Simulation summary

Compound  Space group  Method  Remark  Formation energy [eV per atom]
Ga$_2$Al$_3$P$_4$As  No. 8  PET-MAD-S 1.6 (machine-learned potential)  -  -0.62
AlNbO4  Pnc2  PBE  doubtful: it includes the strain energy of another functional's geometry  -2.76
orthorhombic MgGeN2  Pna21  WC  doubtful: it includes the strain energy of another functional's geometry  -0.78
GaAl$_2$  No. 71  rev-vdW-DF2  doubtful: it includes the strain energy of another functional's geometry  0.03